First-principles data

With r2SCAN+rVV10, we obtain for SiMe3Cl adsorbed on Si(110), with one H on each top Si atom (coverage 0.80 per nm², intact) a Q_Bader(adsorbate), net of -0.01 e and a ΔE_vac on adsorption of -0.27 eV.
Calculations on an O atom (bonded to 2 In and 1 Ga; 3.90 Å from the defect) at interstitial H (charge -1; as a hydroxyl; nearest metals Zn at 2.4 Å, Ga at 2.4 Å, Zn at 2.5 Å, In at 2.7 Å and In at 2.8 Å) in amorphous form of InGaZnO4 with LAK on r2SCAN geometries (remark: such values missed their lab check; a learned potential made the glass; metals trap two of the electrons, and in HSE06 such forms are almost never as stable as charge +1) yield a nuclear quadrupole coupling constant C_Q of ¹⁷O of 3.69 MHz.
Calculations on the Σ25 (430)[001] symmetric tilt grain boundary in CsCl-type RhAl with RPBE (remark: not checked against measurements; may depend on the cell's size) yield a grain boundary formation energy of 1.272 J/m2.
With r²SCAN, we obtain for Si3Ge (P-4m2) with a substitutional In concentration of 7.5×10²⁰/cm³ (2.08% of Si lattice sites) (ordered alloy, periodic array of neutral dopants, site beside 2 Si and 2 Ge, at the undoped r2SCAN lattice, site symmetry mm2, no spin-orbit coupling) (remark: the same calculation in HSE06 missed its lab check; another form is close in energy, and other methods may prefer it) a calculated hole-induced band gap change in the pristine host (jellium model, equal carrier density) of 0.016 eV, an optical effective mass of the undoped host with the same number of holes in a jellium background of 0.345 m_e and an unscreened plasma energy of the undoped host at the same hole concentration with a jellium background of 1.74 eV.
Calculations on a C atom (bonded to H and 2 C; one of 5 alike) of intact adsorbed aniline on bare Cu(111) slab (coverage 1.14 per nm²) with RPBE ΔSCF on r2SCAN+rVV10 geometries (remark: not checked against measurements) yield a ΔEB(C 1s) with Φ of the adsorbate-free surface added, referenced to the C site in gaseous PhNH2 bonded to H and 2 C at heavy-atom distances of 1.39 and 1.40 Å of -0.62 eV.
With r2SCAN+rVV10, we obtain for the reaction RuCpEt(CO)2 → C9H9O2Ru* + H* (by C-H scission; RuCpEt(CO)2 = dicarbonyl(cyclopentadienyl)(ethyl)ruthenium) at a full inhibitor layer of aniline (bound by aniline → C6H6N* + ½ H2; 1.9 per nm²) on Ru(0001) (clean surface) (1.57 nm² cell) (remark: an unconfirmed saddle) a Bader charge of the reacting Ru atom at the transition state of 0.14 e, a Bader charge of the reacting C atom at the transition state of -0.28 e and a Bader charge of the reacting H atom at the transition state of -0.04 e.
With PW6B95-D3(BJ)//ωB97X-D3(BJ), we obtain for the exchange reaction HfI4(g) + AlH3(g) → HfHI3(g) + AlH2I(g) (remark: not checked against measurements) a ΔHr(T = 298 K) of 43.0 kJ/mol.
Calculations on an isolated pair of neutral H and Ru atoms (lowest electronic state found, spin-unrestricted) with scalar-relativistic r2SCAN yield a S² expectation value at an internuclear distance of 0.25 Å of 3.75, a S² expectation value at an internuclear distance of 0.3 Å of 3.75, a S² expectation value at an internuclear distance of 0.35 Å of 3.75, a S² expectation value at an internuclear distance of 0.4 Å of 3.75, a S² expectation value at an internuclear distance of 0.45 Å of 3.75 and a S² expectation value at an internuclear distance of 0.5 Å of 3.75.
With rev-vdW-DF2//r2SCAN+rVV10, we obtain for HfI4 adsorbed on a full inhibitor layer of acetic acid (bound by AcOH → C2H3O2* + ½ H2; 7.4 per nm²), less one molecule per cell, on W(110) (clean surface) (1.48 nm² cell) (remark: not checked against measurements) an adsorption energy of the intact molecule, negative when bound of -0.47 eV.
With ωB97M-V//ωB97X-D3(BJ), we obtain for the gas-phase dissociative electron attachment e⁻ + ReO(NMe2) → ReO + NMe2⁻ (remark: not checked against measurements; a ground state's spin is unsure; lacks the spin-orbit correction) a thermodynamic threshold (T = 0 K) of 3.40 eV.
With ωB97M-V//ωB97X-D3(BJ), we obtain for the gas-phase dissociation V(SiH3)3 → V(SiH3)2 + SiH3 (remark: not checked against measurements) a bond dissociation energy D_0 of 1.53 eV.
Calculations on one added water molecule (whole or as two hydroxyls) in amorphous In-Zn oxide (In:Zn = 1:3) (Fermi level at the conduction band minimum, against water vapour) with HSE06 (relaxed in HSE06) (remark: a learned potential made the glass; not checked against measurements, and a related check on crystals missed; without dispersion) yield a standard deviation over sites beside voids of the formation energy (charge 0, as two hydroxyls) of 0.27 eV.